Calculated properties

When Zn2SnO4 (P4122) with Cl on 3.12% of the O sites (1.5×10²¹ cm⁻³) (periodic array of neutral dopants, site beside 3 Zn and 1 Sn, at the undoped r2SCAN lattice, site symmetry 1) is calculated with DFT-r2SCAN (remark: not checked against measurements), the mean nearest-neighbor distance of Cl is 2.431 Å, the shortest nearest-neighbor distance of Cl is 2.348 Å, the longest nearest-neighbor distance of Cl is 2.490 Å, the displacement of Cl from the lattice site is 0.33 Å, the mean nearest-neighbor distance of the replaced atom in the undoped host is 2.042 Å and the mean linear lattice strain if the cell were freed is 0.833 %.
We ran DFT-r2SCAN on Cl-doped GaAs (F-43m, 6.9×10²⁰ cm⁻³, 3.12% of As sites substituted) (periodic array of neutral dopants, at the undoped r2SCAN lattice, site symmetry mm2) (remark: not checked against measurements) and found that its mean nearest-neighbor distance of Cl is 2.692 Å, its shortest nearest-neighbor distance of Cl is 2.414 Å, its longest nearest-neighbor distance of Cl is 2.971 Å, its displacement of Cl from the lattice site is 0.98 Å, its mean nearest-neighbor distance of the replaced atom in the undoped host is 2.454 Å and its calculated change in the band gap from the dopants' lattice strain alone is -0.015 eV.